First-principles data

Task: estimate the ωB97X-D3(BJ) result for gaseous RuCl (name: ruthenium monochloride).
Answer: zero-point energy 0.022 eV and harmonic wavenumber 358 cm-1

Q: What does PBEsol ΔSCF on r2SCAN+rVV10 geometries give for a C atom (in a molecule with no bond to the surface; bonded to 2 C and Si) of intact adsorbed SiPh(OMe)3 on non-crystalline SiO₂ carrying 4.1 Si-CH₃ terminations per nm² of surface (adsorbate coverage of 0.69 per nm²) (remark: not checked against measurements; one small patch, and a learned potential made the glass)?
A: The core-level C 1s binding-energy shift (relative to C bonded to 2 C and Si in gaseous SiPh(OMe)3) is -0.94 eV.

Q: What does HISS give for an N vacancy near the interface of Si₃N₄ on the polar faces of GaN (Ga-face (0001) GaN/a-Si₃N₄ interface 1, site 5.1 Å into the Si₃N₄, bonded to 3 Si) (remark: one site in one model; includes a wider rearrangement of the stack; the same calculation in HSE06 missed its lab check)?
A: The effective correlation energy U (charge 0) is 0.60 eV.

Q: What does B2GP-PLYP-D3(BJ)//ωB97X-D3(BJ) give for gaseous SOBr (name: bromooxosulfur) (remark: not checked against measurements; a ground state's spin is unsure)?
A: The adiabatic electron affinity is 2.07 eV and the anion vertical detachment energy is 3.79 eV.

Q: What does r2SCAN+rVV10 on rescaled rev-vdW-DF2 geometries give for Al/Sc-terminated Al₃Sc(111) with one Sc atom 0.2 Å below the surface replaced by Ni (remark: the same calculation in rev-vdW-DF2 missed its lab check on pure metals)?
A: The substitution energy (Ni taken from ferromagnetic solid Ni, Sc returned to solid Sc) is 1.60 eV and the segregation energy (from the like site 4.9 Å deep, negative if this site is favored) is -0.60 eV.

Q: What does scalar-relativistic PBE0 give for the Ni + Ge system (two neutral atoms in free space) (pair energy minus the sum of the isolated-atom energies, lowest state found) (remark: not checked against measurements)?
A: The interaction energy (0.6 Å apart) is 771.8 eV, the interaction energy (0.7 Å apart) is 451.9 eV, the interaction energy (0.8 Å apart) is 268.1 eV, the interaction energy (0.9 Å apart) is 161.5 eV, the interaction energy (1 Å apart) is 95.70 eV and the interaction energy (1.1 Å apart) is 57.02 eV.

Task: estimate the r2SCAN+rVV10 with HSE06 band edges result for a P_W center in 2H-WS₂ (remark: a further charge may be stable; this method missed its lab check).
Answer: highest stable charge 0.00 e and lowest stable charge -1 e

Task: estimate the GGA-PBEsol result for magnesium-doped wurtzite ZnO (50% of cation sites) ((0001) layer biaxially strained by -3%, one Zn₂₄Mg₂₄O₄₈ quasirandom cell, no configurational averaging) (remark: not checked against measurements).
Answer: longitudinal sound speed along c at open circuit 7.64 km/s